Calculations on Sr$_{2}$Ti$_{7}$O$_{16}$ [R$\bar{3}$, no. 148] with GW (G0W0@r2SCAN) yield a calculated band gap of 4.16 eV.
Calculations on Zr$_{2}$InGa$_{2}$ [P4/mbm, no. 127] with r²SCAN yield a dip position in the reflection spectrum of 510 nm and a dip reflectivity R$_{dip}$ of 48 %.
With r2SCAN+U, we obtain for KPu$_{2}$O$_{7}$ [Pm, no. 6] an energy above the convex hull of 186 meV per atom and a density ρ of 5.73 g/cm³.
Calculations on Mn6RuIr [P4/m] with r²SCAN yield a slope of ln(magnetic moment) vs. ln(volume) of 0.80 and a modulus of hydrostatic compression of 131 GPa.
With r2SCAN+U, we obtain for In$_{2}$Nb$_{6}$VCl$_{18}$ [R$\bar{3}$, no. 148] a K/G of 2.07, a longitudinal sound velocity v$_{L}$ of 3.62 km s⁻¹, a speed of sound (transverse waves) of 1.96 km s⁻¹, a mean sound speed of 2.19 km s⁻¹, a Debye temperature of 230 K and a minimum phonon thermal conductivity of 0.52 W/(m·K).
Calculations on NaLiNi(PO$_{4}$)F [P2$_{1}$/c, no. 14] with r2SCAN+U yield a V$_{zz}$ at the Na nucleus of -0.57 ×10²¹ V/m², an EFG asymmetry parameter η at the Na site of 0.35, a magnitude of C$_{Q}$(Na) of 1.44 MHz, a highest pure quadrupole resonance frequency of sodium of 0.735 MHz, a V$_{zz}$ at the Li nucleus of 0.119 ×10²¹ V/m² and an EFG asymmetry parameter η at the Li site of 0.82.
With r2SCAN shifted to the HSE06 gap, we obtain for Th$_{2}$N$_{2}$Po [I4/mmm, no. 139] a calculated absorption onset relative to the band gap of 0.15 eV, a direct absorption onset at α = 10 μm⁻¹ of 2.53 eV, an α at 589 nm (direct transitions only) of 0.89 per μm and an ideal solar cell efficiency for a 0.5 μm thick absorber with direct absorption only of 18.6 %.
With r²SCAN, we obtain for HfVW [Imma] a heat of formation of -0.10 eV atom⁻¹.